Relaxed structures from a DFT study of the etch step (*O)2SiF2 + Cl2(g) → (*O)SiClF2 + *OCl (Cl2 breaking the Si-O back bond; once the site has reacted with 1 HF) on α-quartz SiO2(10-10) with 7.6 vicinal silanols per nm²

They can include metastable forms, forms that only their symmetry keeps from distorting, and reference structures, such as a clean host or a free molecule. Many lattices were held, and may come from another functional. Learned potentials proposed many of the starting structures, and made any amorphous part.

A slab (2 F, 20 H, 69 O and 30 Si atoms), relaxed in r2SCAN+rVV10 with the first 50 atoms held:
121
Lattice="11.1211 0 0 0.9374 11.7659 0 0 0 22.5" pbc="T T F"
O 2.27 1.44 6
O 9.13 3.794 6
O 4.869 6.147 6
O 11.729 8.5 6
O 7.468 10.853 6
H 9.507 0.821 6.15
H 1.326 1.627 6.058
H 5.245 3.174 6.15
H 8.186 3.98 6.058
H 0.985 5.527 6.15
H 3.925 6.333 6.058
H 7.845 7.88 6.15
H 10.785 8.686 6.058
H 3.584 10.234 6.15
H 6.524 11.04 6.058
O 10.154 1.363 6.607
O 5.893 3.716 6.607
O 1.633 6.069 6.607
O 8.493 8.422 6.607
O 4.232 10.776 6.607
Si 2.844 0.477 7.166
Si 9.704 2.83 7.166
Si 5.443 5.183 7.166
Si 1.182 7.536 7.166
Si 8.042 9.889 7.166
O 4.239 1.069 7.729
O 11.099 3.422 7.729
O 6.838 5.776 7.729
O 2.577 8.129 7.729
O 9.437 10.482 7.729
O 1.736 0.404 8.335
O 8.596 2.757 8.335
O 4.335 5.111 8.335
O 11.195 7.464 8.335
O 6.935 9.817 8.335
O 6.589 1.14 8.897
O 2.328 3.493 8.897
O 9.188 5.846 8.897
O 4.928 8.199 8.897
O 11.788 10.553 8.897
Si 5.005 1.33 9.123
Si 0.744 3.684 9.123
Si 7.604 6.037 9.123
Si 3.343 8.39 9.123
Si 10.203 10.743 9.123
Si 8.002 1.723 9.425
Si 3.741 4.076 9.425
Si 10.601 6.429 9.425
Si 6.34 8.782 9.425
Si 2.079 11.135 9.425
O 9.01 0.484 9.648
O 4.744 2.835 9.653
O 0.48 5.186 9.655
O 7.346 7.544 9.653
O 3.085 9.898 9.66
O 4.47 0.272 10.211
O 11.327 2.615 10.216
O 7.051 4.984 10.208
O 2.777 7.349 10.219
O 9.655 9.695 10.219
O 0.999 0.144 10.843
O 7.795 2.501 10.82
O 3.549 4.872 10.812
O 10.391 7.213 10.815
O 6.087 9.55 10.818
Si 0.69 1.648 11.415
Si 7.497 3.986 11.391
Si 3.172 6.328 11.405
Si 10.033 8.673 11.406
Si 5.725 11.009 11.418
H 3.576 11.102 11.929
O 2.069 2.215 12.036
O 8.847 4.544 12.086
O 4.468 6.916 12.181
O 11.334 9.212 12.205
O 7.016 11.471 12.256
O 6.269 3.921 12.43
O 1.898 6.184 12.38
O 8.744 8.548 12.371
O 4.422 10.975 12.383
O 10.636 1.548 12.508
O 9.521 11.719 12.991
O 4.359 2.341 13.335
Si 7.049 0.188 13.43
O 11.128 4.64 13.413
O 6.823 7.018 13.374
Si 2.76 2.542 13.476
Si 9.543 4.889 13.505
Si 9.95 0.599 13.629
Si 5.238 7.177 13.57
Si 8.288 7.656 13.644
Si 5.811 2.961 13.654
Si 1.469 5.291 13.668
O 2.415 9.196 13.665
Si 0.828 9.538 13.661
O 6.857 1.742 13.787
O 2.527 4.093 13.853
O 9.322 6.445 13.861
O 11.852 11.113 13.971
O 4.965 8.691 14.097
O 2.104 1.654 14.643
O 8.939 3.955 14.696
O 4.74 6.128 14.721
Si 3.635 9.346 14.694
H 2.37 0.736 14.769
O 11.303 8.611 14.829
O 7.617 11.083 14.779
H 8 4.035 14.946
O 9.643 1.364 15.001
H 9.42 2.316 14.97
O 5.984 3.778 15.043
O 1.62 6.186 15.007
H 3.825 6.181 15.045
O 8.417 8.547 14.989
H 10.352 8.652 15.045
H 8.05 9.461 14.966
H 5.516 4.64 15.082
H 1.102 7.009 15.09
F 3.91 10.834 15.146
H 7.733 11.562 15.607
F 3.252 8.6 16.032

A slab (2 F, 20 H, 69 O and 30 Si atoms), relaxed in r2SCAN+rVV10 with the first 50 atoms held:
121
Lattice="11.1211 0 0 0.9374 11.7659 0 0 0 22.5" pbc="T T F"
O 2.27 1.44 6
O 9.13 3.794 6
O 4.869 6.147 6
O 11.729 8.5 6
O 7.468 10.853 6
H 9.507 0.821 6.15
H 1.326 1.627 6.058
H 5.245 3.174 6.15
H 8.186 3.98 6.058
H 0.985 5.527 6.15
H 3.925 6.333 6.058
H 7.845 7.88 6.15
H 10.785 8.686 6.058
H 3.584 10.234 6.15
H 6.524 11.04 6.058
O 10.154 1.363 6.607
O 5.893 3.716 6.607
O 1.633 6.069 6.607
O 8.493 8.422 6.607
O 4.232 10.776 6.607
Si 2.844 0.477 7.166
Si 9.704 2.83 7.166
Si 5.443 5.183 7.166
Si 1.182 7.536 7.166
Si 8.042 9.889 7.166
O 4.239 1.069 7.729
O 11.099 3.422 7.729
O 6.838 5.776 7.729
O 2.577 8.129 7.729
O 9.437 10.482 7.729
O 1.736 0.404 8.335
O 8.596 2.757 8.335
O 4.335 5.111 8.335
O 11.195 7.464 8.335
O 6.935 9.817 8.335
O 6.589 1.14 8.897
O 2.328 3.493 8.897
O 9.188 5.846 8.897
O 4.928 8.199 8.897
O 11.788 10.553 8.897
Si 5.005 1.33 9.123
Si 0.744 3.684 9.123
Si 7.604 6.037 9.123
Si 3.343 8.39 9.123
Si 10.203 10.743 9.123
Si 8.002 1.723 9.425
Si 3.741 4.076 9.425
Si 10.601 6.429 9.425
Si 6.34 8.782 9.425
Si 2.079 11.135 9.425
O 9.009 0.484 9.65
O 4.743 2.834 9.659
O 0.479 5.186 9.655
O 7.348 7.544 9.651
O 3.083 9.896 9.658
O 4.437 0.261 10.182
O 0.213 2.622 10.225
O 7.034 4.988 10.21
O 2.779 7.346 10.215
O 9.665 9.699 10.23
O 1.009 0.147 10.84
O 7.794 2.507 10.816
O 3.532 4.867 10.814
O 10.402 7.214 10.817
O 6.111 9.554 10.821
Si 0.631 1.625 11.424
Si 7.441 3.976 11.397
Si 3.163 6.326 11.404
Si 10.055 8.675 11.412
Si 5.791 11.036 11.386
O 8.761 4.554 12.132
H 3.7 11.222 12.086
O 7.143 11.58 12.081
O 1.951 2.177 12.175
O 4.464 6.903 12.181
O 11.362 9.223 12.2
O 10.48 1.469 12.402
O 6.18 3.857 12.396
O 1.878 6.206 12.371
O 8.774 8.547 12.386
O 4.57 11.009 12.449
O 9.478 11.662 13.337
O 11.096 4.628 13.374
O 6.838 7.008 13.351
Si 6.96 0.171 13.458
O 4.276 2.335 13.457
Si 9.513 4.887 13.522
Si 2.679 2.561 13.582
Si 5.253 7.165 13.559
Si 0.872 9.561 13.649
Si 9.973 0.598 13.676
Si 5.753 2.951 13.677
Si 1.419 5.321 13.654
Si 8.295 7.658 13.653
O 2.456 9.212 13.673
O 6.79 1.725 13.818
O 2.493 4.142 13.866
O 9.325 6.445 13.893
O 11.928 11.141 13.939
O 4.991 8.669 14.102
O 8.946 3.94 14.723
O 4.761 6.116 14.715
Si 3.67 9.338 14.717
O 7.311 10.991 14.662
O 2.121 1.659 14.792
O 11.313 8.666 14.824
H 6.364 11.056 14.847
O 10.026 1.496 15.008
H 9.606 2.384 14.994
O 6.009 3.804 15.03
H 8 3.982 14.964
O 1.511 6.215 14.994
O 8.401 8.556 14.996
H 10.363 8.73 15.037
H 7.972 9.44 14.982
H 1.19 1.688 15.051
H 5.547 4.669 15.077
H 3.857 6.181 15.06
H 1.009 7.05 15.063
F 4.042 10.787 15.192
F 3.259 8.557 16.027

A slab (2 F, 20 H, 69 O and 30 Si atoms), relaxed in r2SCAN+rVV10 with the first 50 atoms held:
121
Lattice="11.1211 0 0 0.9374 11.7659 0 0 0 22.5" pbc="T T F"
O 2.27 1.44 6
O 9.13 3.794 6
O 4.869 6.147 6
O 11.729 8.5 6
O 7.468 10.853 6
H 9.507 0.821 6.15
H 1.326 1.627 6.058
H 5.245 3.174 6.15
H 8.186 3.98 6.058
H 0.985 5.527 6.15
H 3.925 6.333 6.058
H 7.845 7.88 6.15
H 10.785 8.686 6.058
H 3.584 10.234 6.15
H 6.524 11.04 6.058
O 10.154 1.363 6.607
O 5.893 3.716 6.607
O 1.633 6.069 6.607
O 8.493 8.422 6.607
O 4.232 10.776 6.607
Si 2.844 0.477 7.166
Si 9.704 2.83 7.166
Si 5.443 5.183 7.166
Si 1.182 7.536 7.166
Si 8.042 9.889 7.166
O 4.239 1.069 7.729
O 11.099 3.422 7.729
O 6.838 5.776 7.729
O 2.577 8.129 7.729
O 9.437 10.482 7.729
O 1.736 0.404 8.335
O 8.596 2.757 8.335
O 4.335 5.111 8.335
O 11.195 7.464 8.335
O 6.935 9.817 8.335
O 6.589 1.14 8.897
O 2.328 3.493 8.897
O 9.188 5.846 8.897
O 4.928 8.199 8.897
O 11.788 10.553 8.897
Si 5.005 1.33 9.123
Si 0.744 3.684 9.123
Si 7.604 6.037 9.123
Si 3.343 8.39 9.123
Si 10.203 10.743 9.123
Si 8.002 1.723 9.425
Si 3.741 4.076 9.425
Si 10.601 6.429 9.425
Si 6.34 8.782 9.425
Si 2.079 11.135 9.425
O 9.013 0.484 9.647
O 4.746 2.837 9.639
O 0.487 5.19 9.652
O 7.338 7.541 9.658
O 3.066 9.884 9.692
O 9.557 9.675 10.149
O 11.326 2.615 10.202
O 7.079 4.983 10.22
O 4.469 0.297 10.259
O 2.816 7.366 10.258
O 0.966 0.148 10.823
O 7.799 2.494 10.821
O 3.617 4.887 10.812
O 10.371 7.213 10.808
O 6.093 9.576 10.816
Si 9.947 8.676 11.35
Si 0.777 1.664 11.372
Si 7.572 3.991 11.391
Si 3.268 6.339 11.431
Si 5.845 11.051 11.443
O 2.193 2.25 11.889
H 2.687 9.279 11.883
O 8.973 4.507 12.018
O 11.231 9.322 12.059
O 7.209 11.551 12.146
O 4.564 6.954 12.19
O 2.005 6.151 12.411
O 8.698 8.518 12.353
O 6.405 3.961 12.493
O 10.83 1.648 12.566
O 4.655 10.967 12.56
O 2.565 9.183 12.838
O 8.759 0.1 12.906
O 4.473 2.318 13.179
Si 2.882 2.484 13.345
Si 1.053 9.55 13.34
Si 7.228 0.227 13.37
O 11.233 4.614 13.41
Si 9.644 4.85 13.453
O 6.875 7.011 13.514
Si 10.144 0.603 13.593
Si 5.285 7.271 13.61
Si 5.878 2.957 13.651
Si 1.583 5.229 13.678
Si 8.367 7.629 13.676
O 6.916 1.737 13.832
O 9.397 6.399 13.8
O 0.9 11.079 13.81
O 2.597 3.99 13.855
O 5.111 8.818 14.046
Si 4.521 10.305 14.033
O 2.397 1.374 14.414
O 9.044 3.886 14.628
O 0.68 8.54 14.567
O 8.033 11.023 14.679
O 4.71 6.275 14.764
H 1.56 1.444 14.882
H 8.134 4.016 14.938
H 10.908 8.612 14.945
H 8.441 9.465 14.939
F 3.217 10.395 14.906
O 9.989 1.314 15.027
H 9.633 2.225 15.02
O 1.775 6.111 15.024
H 3.763 6.3 15
H 1.385 7.012 14.984
O 8.669 8.507 14.995
F 5.488 11.18 14.966
O 5.893 3.764 15.05
H 5.453 4.639 15.062
H 7.196 11.124 15.156

A slab (2 Cl, 2 F, 20 H, 69 O and 30 Si atoms), relaxed in r2SCAN+rVV10 with the first 50 atoms held:
123
Lattice="11.1211 0 0 0.9374 11.7659 0 0 0 25" pbc="T T F"
O 2.27 1.44 6
O 9.13 3.794 6
O 4.869 6.147 6
O 11.729 8.5 6
O 7.468 10.853 6
H 9.507 0.821 6.15
H 1.326 1.627 6.058
H 5.245 3.174 6.15
H 8.186 3.98 6.058
H 0.985 5.527 6.15
H 3.925 6.333 6.058
H 7.845 7.88 6.15
H 10.785 8.686 6.058
H 3.584 10.234 6.15
H 6.524 11.04 6.058
O 10.154 1.363 6.607
O 5.893 3.716 6.607
O 1.633 6.069 6.607
O 8.493 8.422 6.607
O 4.232 10.776 6.607
Si 2.844 0.477 7.166
Si 9.704 2.83 7.166
Si 5.443 5.183 7.166
Si 1.182 7.536 7.166
Si 8.042 9.889 7.166
O 4.239 1.069 7.729
O 11.099 3.422 7.729
O 6.838 5.776 7.729
O 2.577 8.129 7.729
O 9.437 10.482 7.729
O 1.736 0.404 8.335
O 8.596 2.757 8.335
O 4.335 5.111 8.335
O 11.195 7.464 8.335
O 6.935 9.817 8.335
O 6.589 1.14 8.897
O 2.328 3.493 8.897
O 9.188 5.846 8.897
O 4.928 8.199 8.897
O 11.788 10.553 8.897
Si 5.005 1.33 9.123
Si 0.744 3.684 9.123
Si 7.604 6.037 9.123
Si 3.343 8.39 9.123
Si 10.203 10.743 9.123
Si 8.002 1.723 9.425
Si 3.741 4.076 9.425
Si 10.601 6.429 9.425
Si 6.34 8.782 9.425
Si 2.079 11.135 9.425
O 9.01 0.484 9.647
O 4.744 2.835 9.653
O 0.481 5.186 9.655
O 7.347 7.544 9.652
O 3.084 9.898 9.659
O 4.469 0.272 10.21
O 11.328 2.614 10.214
O 7.047 4.983 10.206
O 2.777 7.349 10.219
O 9.66 9.697 10.223
O 1.001 0.143 10.843
O 7.797 2.502 10.82
O 3.546 4.872 10.812
O 10.394 7.214 10.815
O 6.087 9.55 10.818
Si 0.685 1.646 11.415
Si 7.496 3.986 11.389
Si 3.17 6.328 11.404
Si 10.027 8.671 11.409
Si 5.731 11.012 11.418
H 3.585 11.111 11.935
O 2.06 2.212 12.047
O 8.847 4.551 12.075
O 4.466 6.912 12.182
O 11.319 9.205 12.229
O 7.028 11.478 12.245
O 6.274 3.914 12.434
O 1.895 6.189 12.379
O 8.727 8.546 12.358
O 4.43 10.976 12.387
O 10.618 1.543 12.492
O 9.52 11.706 13.036
O 4.357 2.345 13.333
Si 7.038 0.177 13.446
O 11.127 4.637 13.405
O 6.82 7.006 13.373
Si 2.759 2.548 13.481
Si 9.543 4.895 13.495
Si 9.955 0.606 13.637
Si 5.236 7.173 13.57
Si 8.282 7.654 13.634
Si 5.813 2.955 13.658
Si 1.463 5.294 13.665
O 2.408 9.187 13.677
Si 0.826 9.549 13.673
O 6.855 1.735 13.799
O 9.332 6.454 13.845
O 2.526 4.101 13.853
O 11.876 11.129 13.966
O 4.965 8.688 14.095
O 2.109 1.669 14.658
O 8.932 3.967 14.687
O 4.739 6.127 14.725
Si 3.636 9.344 14.696
H 2.358 0.745 14.776
O 7.567 11.062 14.772
H 7.992 4.044 14.936
O 11.293 8.65 14.864
O 9.683 1.398 14.999
H 9.438 2.344 14.958
O 5.985 3.778 15.044
O 1.601 6.191 15.004
O 8.413 8.544 14.978
H 10.329 8.664 15.033
H 8.038 9.456 14.957
H 5.516 4.639 15.083
H 3.826 6.184 15.055
H 1.082 7.013 15.087
F 3.903 10.834 15.145
H 7.739 11.494 15.623
F 3.261 8.598 16.037
Cl 10.257 10.636 17.064
Cl 7.935 0.172 17.65

A slab (2 Cl, 2 F, 20 H, 69 O and 30 Si atoms), relaxed in r2SCAN+rVV10 with the first 50 atoms held:
123
Lattice="11.1211 0 0 0.9374 11.7659 0 0 0 25" pbc="T T F"
O 2.27 1.44 6
O 9.13 3.794 6
O 4.869 6.147 6
O 11.729 8.5 6
O 7.468 10.853 6
H 9.507 0.821 6.15
H 1.326 1.627 6.058
H 5.245 3.174 6.15
H 8.186 3.98 6.058
H 0.985 5.527 6.15
H 3.925 6.333 6.058
H 7.845 7.88 6.15
H 10.785 8.686 6.058
H 3.584 10.234 6.15
H 6.524 11.04 6.058
O 10.154 1.363 6.607
O 5.893 3.716 6.607
O 1.633 6.069 6.607
O 8.493 8.422 6.607
O 4.232 10.776 6.607
Si 2.844 0.477 7.166
Si 9.704 2.83 7.166
Si 5.443 5.183 7.166
Si 1.182 7.536 7.166
Si 8.042 9.889 7.166
O 4.239 1.069 7.729
O 11.099 3.422 7.729
O 6.838 5.776 7.729
O 2.577 8.129 7.729
O 9.437 10.482 7.729
O 1.736 0.404 8.335
O 8.596 2.757 8.335
O 4.335 5.111 8.335
O 11.195 7.464 8.335
O 6.935 9.817 8.335
O 6.589 1.14 8.897
O 2.328 3.493 8.897
O 9.188 5.846 8.897
O 4.928 8.199 8.897
O 11.788 10.553 8.897
Si 5.005 1.33 9.123
Si 0.744 3.684 9.123
Si 7.604 6.037 9.123
Si 3.343 8.39 9.123
Si 10.203 10.743 9.123
Si 8.002 1.723 9.425
Si 3.741 4.076 9.425
Si 10.601 6.429 9.425
Si 6.34 8.782 9.425
Si 2.079 11.135 9.425
O 0.486 5.191 9.648
O 9.009 0.483 9.651
O 4.74 2.833 9.657
O 7.345 7.542 9.658
O 3.083 9.896 9.658
O 4.441 0.267 10.2
O 0.217 2.627 10.228
O 7.024 4.98 10.19
O 9.605 9.678 10.177
O 2.817 7.371 10.27
O 0.961 0.148 10.825
O 7.772 2.49 10.818
O 3.644 4.923 10.813
O 10.398 7.205 10.815
O 6.086 9.547 10.82
Si 0.749 1.649 11.403
Si 7.482 3.982 11.365
Si 9.998 8.667 11.36
Si 5.814 11.036 11.396
Si 3.236 6.356 11.459
O 2.157 2.218 11.965
O 8.858 4.531 12
O 7.204 11.583 12.007
O 11.288 9.265 12.129
O 4.445 7.064 12.322
O 8.718 8.504 12.332
O 6.291 3.927 12.443
O 1.976 6.104 12.432
H 3.958 10.373 12.473
O 10.768 1.589 12.573
O 4.686 11 12.558
O 9.658 11.757 12.899
O 11.16 4.5 13.239
Si 7.17 0.204 13.269
O 4.429 2.301 13.314
O 6.883 6.831 13.31
Si 2.825 2.448 13.433
Si 9.595 4.809 13.405
Si 10.059 0.596 13.63
Si 5.873 2.925 13.645
Si 1.463 5.154 13.644
Si 8.326 7.532 13.567
O 2.251 8.923 13.63
Si 11.812 9.505 13.628
O 6.94 1.722 13.746
Si 5.342 7.156 13.664
O 9.419 6.373 13.77
O 2.52 3.966 13.911
O 11.919 11.071 13.957
O 5.426 8.617 14.417
O 2.213 1.435 14.527
O 7.695 10.988 14.521
H 2.605 0.559 14.612
O 8.993 3.894 14.612
O 11.061 8.617 14.741
O 4.796 6.072 14.761
H 8.066 3.998 14.893
O 8.413 8.415 14.924
H 8.082 9.338 14.851
O 9.711 1.31 15.02
H 9.476 2.258 14.987
O 1.4 5.993 15.024
H 10.102 8.652 14.954
O 6.045 3.709 15.054
H 5.571 4.563 15.114
H 3.874 6.129 15.053
H 0.86 6.8 15.05
Cl 2.693 8.728 15.258
H 7.69 11.403 15.39
F 4.691 10.82 15.644
Si 5.295 9.374 15.832
F 6.703 9.667 16.488
Cl 4.436 8.356 17.384

A slab (2 Cl, 2 F, 20 H, 69 O and 30 Si atoms), relaxed in r2SCAN+rVV10 with the first 50 atoms held:
123
Lattice="11.1211 0 0 0.9374 11.7659 0 0 0 25" pbc="T T F"
O 2.27 1.44 6
O 9.13 3.794 6
O 4.869 6.147 6
O 11.729 8.5 6
O 7.468 10.853 6
H 9.507 0.821 6.15
H 1.326 1.627 6.058
H 5.245 3.174 6.15
H 8.186 3.98 6.058
H 0.985 5.527 6.15
H 3.925 6.333 6.058
H 7.845 7.88 6.15
H 10.785 8.686 6.058
H 3.584 10.234 6.15
H 6.524 11.04 6.058
O 10.154 1.363 6.607
O 5.893 3.716 6.607
O 1.633 6.069 6.607
O 8.493 8.422 6.607
O 4.232 10.776 6.607
Si 2.844 0.477 7.166
Si 9.704 2.83 7.166
Si 5.443 5.183 7.166
Si 1.182 7.536 7.166
Si 8.042 9.889 7.166
O 4.239 1.069 7.729
O 11.099 3.422 7.729
O 6.838 5.776 7.729
O 2.577 8.129 7.729
O 9.437 10.482 7.729
O 1.736 0.404 8.335
O 8.596 2.757 8.335
O 4.335 5.111 8.335
O 11.195 7.464 8.335
O 6.935 9.817 8.335
O 6.589 1.14 8.897
O 2.328 3.493 8.897
O 9.188 5.846 8.897
O 4.928 8.199 8.897
O 11.788 10.553 8.897
Si 5.005 1.33 9.123
Si 0.744 3.684 9.123
Si 7.604 6.037 9.123
Si 3.343 8.39 9.123
Si 10.203 10.743 9.123
Si 8.002 1.723 9.425
Si 3.741 4.076 9.425
Si 10.601 6.429 9.425
Si 6.34 8.782 9.425
Si 2.079 11.135 9.425
O 9.012 0.485 9.648
O 4.743 2.834 9.654
O 0.481 5.186 9.654
O 7.346 7.543 9.653
O 3.084 9.898 9.661
O 4.465 0.272 10.207
O 0.215 2.62 10.226
O 7.051 4.98 10.203
O 2.778 7.348 10.22
O 9.649 9.695 10.215
O 0.999 0.145 10.843
O 7.804 2.501 10.82
O 3.548 4.87 10.814
O 10.39 7.214 10.815
O 6.086 9.552 10.818
Si 0.671 1.64 11.426
Si 7.511 3.988 11.385
Si 3.171 6.327 11.406
Si 10.02 8.672 11.403
Si 5.724 11.013 11.416
H 3.576 11.104 11.922
O 2.036 2.189 12.096
O 8.864 4.556 12.067
O 4.465 6.914 12.185
O 11.314 9.218 12.207
O 7.015 11.485 12.248
O 6.294 3.923 12.431
O 1.897 6.177 12.382
O 8.727 8.544 12.362
O 4.42 10.98 12.381
O 10.596 1.532 12.493
O 9.499 11.697 13.039
O 4.361 2.394 13.305
O 11.123 4.645 13.421
O 6.813 7.028 13.388
Si 7.02 0.178 13.457
Si 2.768 2.561 13.499
Si 9.537 4.895 13.499
Si 9.934 0.592 13.639
Si 5.228 7.183 13.577
Si 8.28 7.663 13.646
Si 5.822 2.975 13.656
Si 1.458 5.302 13.679
O 2.387 9.162 13.664
Si 0.809 9.539 13.662
O 6.837 1.735 13.811
O 2.511 4.102 13.891
O 9.314 6.45 13.859
O 11.865 11.121 13.962
O 4.943 8.693 14.104
H 2.299 0.711 14.705
O 2.193 1.671 14.722
O 8.921 3.954 14.677
O 4.731 6.133 14.728
Si 3.601 9.327 14.698
O 11.271 8.632 14.836
O 7.567 11.061 14.785
H 7.982 4.042 14.932
O 9.673 1.378 15.007
H 9.416 2.321 14.97
O 6.015 3.814 15.029
O 1.602 6.21 15.008
O 8.423 8.559 14.986
H 10.316 8.675 15.046
H 8.042 9.469 14.978
H 5.535 4.67 15.072
H 3.819 6.188 15.061
H 1.075 7.027 15.091
F 3.835 10.825 15.131
H 7.515 11.556 15.617
F 3.231 8.584 16.041
Cl 4.299 1.482 16.551
Cl 6.082 1.202 17.422

A slab (2 Cl, 2 F, 20 H, 69 O and 30 Si atoms), relaxed in r2SCAN+rVV10 with the first 50 atoms held:
123
Lattice="11.1211 0 0 0.9374 11.7659 0 0 0 25" pbc="T T F"
O 2.27 1.44 6
O 9.13 3.794 6
O 4.869 6.147 6
O 11.729 8.5 6
O 7.468 10.853 6
H 9.507 0.821 6.15
H 1.326 1.627 6.058
H 5.245 3.174 6.15
H 8.186 3.98 6.058
H 0.985 5.527 6.15
H 3.925 6.333 6.058
H 7.845 7.88 6.15
H 10.785 8.686 6.058
H 3.584 10.234 6.15
H 6.524 11.04 6.058
O 10.154 1.363 6.607
O 5.893 3.716 6.607
O 1.633 6.069 6.607
O 8.493 8.422 6.607
O 4.232 10.776 6.607
Si 2.844 0.477 7.166
Si 9.704 2.83 7.166
Si 5.443 5.183 7.166
Si 1.182 7.536 7.166
Si 8.042 9.889 7.166
O 4.239 1.069 7.729
O 11.099 3.422 7.729
O 6.838 5.776 7.729
O 2.577 8.129 7.729
O 9.437 10.482 7.729
O 1.736 0.404 8.335
O 8.596 2.757 8.335
O 4.335 5.111 8.335
O 11.195 7.464 8.335
O 6.935 9.817 8.335
O 6.589 1.14 8.897
O 2.328 3.493 8.897
O 9.188 5.846 8.897
O 4.928 8.199 8.897
O 11.788 10.553 8.897
Si 5.005 1.33 9.123
Si 0.744 3.684 9.123
Si 7.604 6.037 9.123
Si 3.343 8.39 9.123
Si 10.203 10.743 9.123
Si 8.002 1.723 9.425
Si 3.741 4.076 9.425
Si 10.601 6.429 9.425
Si 6.34 8.782 9.425
Si 2.079 11.135 9.425
O 9.01 0.484 9.65
O 4.743 2.834 9.657
O 0.48 5.186 9.654
O 7.347 7.544 9.652
O 3.082 9.896 9.659
O 4.444 0.266 10.19
O 0.218 2.624 10.228
O 7.036 4.985 10.206
O 2.779 7.345 10.216
O 9.655 9.697 10.223
O 1.01 0.149 10.839
O 7.799 2.505 10.817
O 3.533 4.866 10.815
O 10.397 7.212 10.817
O 6.108 9.556 10.82
Si 0.634 1.627 11.426
Si 7.458 3.978 11.391
Si 3.165 6.326 11.405
Si 10.041 8.674 11.407
Si 5.78 11.033 11.397
O 8.783 4.558 12.112
H 3.677 11.203 12.059
O 7.124 11.565 12.115
O 1.949 2.173 12.19
O 4.466 6.901 12.181
O 11.346 9.227 12.193
O 10.487 1.476 12.406
O 6.209 3.866 12.402
O 1.882 6.202 12.375
O 8.763 8.544 12.382
O 4.543 11.005 12.442
O 9.485 11.663 13.293
O 4.294 2.363 13.416
O 11.1 4.627 13.372
O 6.831 7.014 13.358
Si 6.97 0.169 13.471
Si 9.517 4.887 13.513
Si 2.702 2.568 13.576
Si 5.247 7.171 13.562
Si 0.853 9.553 13.644
Si 9.973 0.591 13.666
Si 5.771 2.959 13.676
Si 1.419 5.322 13.659
Si 8.291 7.658 13.654
O 2.427 9.168 13.663
O 6.794 1.723 13.834
O 2.488 4.14 13.882
O 9.321 6.442 13.888
O 11.933 11.137 13.93
O 4.972 8.673 14.103
O 8.943 3.935 14.707
O 4.758 6.119 14.717
Si 3.633 9.306 14.716
O 7.371 10.995 14.701
O 2.202 1.652 14.808
O 11.284 8.67 14.821
O 10.009 1.479 15.007
H 9.595 2.369 14.987
O 6.02 3.821 15.025
H 7.999 3.988 14.954
O 1.498 6.217 14.997
O 8.405 8.553 14.996
H 10.333 8.735 15.032
H 7.975 9.438 14.992
H 1.272 1.632 15.07
H 5.552 4.684 15.067
H 3.862 6.198 15.081
H 0.994 7.05 15.063
H 6.553 11.272 15.139
F 3.916 10.764 15.209
F 3.24 8.491 16.013
Cl 4.552 1.216 16.579
Cl 6.299 1.41 17.522

A slab (2 Cl, 2 F, 20 H, 69 O and 30 Si atoms), relaxed in r2SCAN+rVV10 with the first 50 atoms held:
123
Lattice="11.1211 0 0 0.9374 11.7659 0 0 0 25" pbc="T T F"
O 2.27 1.44 6
O 9.13 3.794 6
O 4.869 6.147 6
O 11.729 8.5 6
O 7.468 10.853 6
H 9.507 0.821 6.15
H 1.326 1.627 6.058
H 5.245 3.174 6.15
H 8.186 3.98 6.058
H 0.985 5.527 6.15
H 3.925 6.333 6.058
H 7.845 7.88 6.15
H 10.785 8.686 6.058
H 3.584 10.234 6.15
H 6.524 11.04 6.058
O 10.154 1.363 6.607
O 5.893 3.716 6.607
O 1.633 6.069 6.607
O 8.493 8.422 6.607
O 4.232 10.776 6.607
Si 2.844 0.477 7.166
Si 9.704 2.83 7.166
Si 5.443 5.183 7.166
Si 1.182 7.536 7.166
Si 8.042 9.889 7.166
O 4.239 1.069 7.729
O 11.099 3.422 7.729
O 6.838 5.776 7.729
O 2.577 8.129 7.729
O 9.437 10.482 7.729
O 1.736 0.404 8.335
O 8.596 2.757 8.335
O 4.335 5.111 8.335
O 11.195 7.464 8.335
O 6.935 9.817 8.335
O 6.589 1.14 8.897
O 2.328 3.493 8.897
O 9.188 5.846 8.897
O 4.928 8.199 8.897
O 11.788 10.553 8.897
Si 5.005 1.33 9.123
Si 0.744 3.684 9.123
Si 7.604 6.037 9.123
Si 3.343 8.39 9.123
Si 10.203 10.743 9.123
Si 8.002 1.723 9.425
Si 3.741 4.076 9.425
Si 10.601 6.429 9.425
Si 6.34 8.782 9.425
Si 2.079 11.135 9.425
O 9.01 0.484 9.649
O 4.744 2.835 9.654
O 0.481 5.186 9.655
O 7.346 7.544 9.653
O 3.085 9.898 9.661
O 4.469 0.272 10.21
O 11.327 2.615 10.213
O 7.051 4.985 10.21
O 2.779 7.35 10.219
O 9.657 9.694 10.221
O 0.996 0.145 10.843
O 7.795 2.501 10.82
O 3.553 4.875 10.812
O 10.387 7.208 10.816
O 6.089 9.551 10.818
Si 0.693 1.65 11.412
Si 7.496 3.985 11.392
Si 3.175 6.331 11.407
Si 10.038 8.67 11.406
Si 5.727 11.011 11.417
H 3.58 11.087 11.94
O 2.07 2.214 12.038
O 8.847 4.542 12.087
O 4.466 6.922 12.189
O 11.349 9.199 12.194
O 7.021 11.477 12.25
O 6.269 3.916 12.432
O 1.897 6.19 12.378
O 8.758 8.547 12.382
O 4.43 10.977 12.389
O 10.629 1.563 12.497
O 9.52 11.724 12.996
O 4.359 2.338 13.343
Si 7.044 0.188 13.432
O 11.132 4.642 13.408
O 6.823 7.028 13.372
Si 2.76 2.545 13.478
Si 9.547 4.882 13.506
Si 9.959 0.596 13.609
Si 5.239 7.186 13.577
Si 0.837 9.535 13.65
Si 5.811 2.96 13.66
Si 1.471 5.296 13.665
Si 8.291 7.654 13.652
O 2.421 9.187 13.671
O 6.857 1.741 13.799
O 2.532 4.1 13.845
O 9.314 6.433 13.875
O 11.871 11.117 13.923
O 4.965 8.694 14.115
O 2.089 1.671 14.646
O 8.956 3.929 14.692
O 4.748 6.13 14.726
Si 3.631 9.346 14.712
H 2.339 0.752 14.796
O 11.302 8.628 14.825
O 7.613 11.076 14.775
O 9.682 1.352 15.001
H 9.454 2.306 14.981
O 5.987 3.78 15.046
H 8.02 4.014 14.954
O 1.619 6.189 15.005
O 8.421 8.543 14.997
H 8.05 9.454 14.976
H 5.523 4.645 15.085
H 3.836 6.185 15.058
H 1.101 7.011 15.093
H 10.353 8.675 15.05
F 3.898 10.837 15.157
H 7.701 11.551 15.608
F 3.247 8.597 16.047
Cl 11.085 0.16 17.063
Cl 1.863 10.924 18.503
